- rock-salt magnesium monoxide, Na on the Mg site paired with interstitial H (Na_Mg–Hᵢ), charge 0, atom: Na with 1 H at 1.79 Å and 6 O at 2.09 to 2.35 Å, part of the defect: DFT-r2SCAN ground-state partial charge on sodium from Bader analysis 0.81 e
- OsAl (Pm3̄m), vacancy-mediated migration of Na, substitutional on the Os site, paired with V_Os: DFT-r2SCAN QTAIM charge of Na in the ground-state configuration 0.72 e, magnetic moment of the sodium atom in the minimum-energy configuration 0 Bohr magnetons, defect relaxation volume in the ground state 6.0 Å^3, shortest Na-Al distance in the lowest-energy state 2.71 angstrom, shortest Na-Os distance in the lowest-energy state 2.98 angstrom